Al3InP4 [P-43m, #215], scandium atom occupying an aluminum lattice site (Sc_{Al}), ordered structure, atoms exchanged with the bulk elements | HSE06 (remark: a hybrid suits this metal reservoir poorly; not checked against measurements) | formation energy for EF in the middle of the band gap: -0.51 eV | lowest-formation-energy charge state at midgap: 0.00 e | charge-state 0 formation energy (EF at the VB maximum): -0.51 eV
yttrium aluminum garnet (YAG), palladium atom occupying an yttrium lattice site (Pd_{Y}), atoms exchanged with reservoirs of the pure elements | r²SCAN with HSE06 band edges (remark: not checked against measurements) | formation energy for EF in the middle of the band gap: 10.11 eV | lowest-formation-energy charge state at midgap: -1 e